crystal	space group	system	functional	δ(Sb) relative to InSb [mm/s]	Mössbauer quadrupole coupling of antimony [mm/s]	electric field gradient V_zz at Sb [×10²¹ V/m²]	η of the EFG at Sb
Pt2SbS4	I41/a	121Sb Mössbauer spectrum	r²SCAN	-6.07	-5.71	13.0	0.00
Ni3Sb(PO4)4	Pm, No. 6	121Sb Mössbauer spectrum	r²SCAN	8.12	-4.37	9.97	0.66
chromium antimonate	Cmmm, No. 65	121Sb Mössbauer spectrum	r²SCAN	7.96	4.76	-10.8	0.92
MnSb2N4H8S4	C2/c	121Sb Mössbauer spectrum	r2SCAN+rVV10	-4.11	11.33	-25.8	0.47
Y4AlSb	F-43m, No. 216	121Sb Mössbauer spectrum	r²SCAN	1.52	6.07	-13.8	0.00
Sr2BiSbO6	Pn-3, No. 201	121Sb Mössbauer spectrum	r²SCAN	7.73	0.05	-0.109	0.00
Ti10CrBi4Sb	I422, No. 97	121Sb Mössbauer spectrum	r²SCAN	2.82	1.35	-3.08	0.00
SbNSe	P21/c, No. 14	121Sb Mössbauer spectrum	r2SCAN+rVV10	-3.75	12.14	-27.7	0.62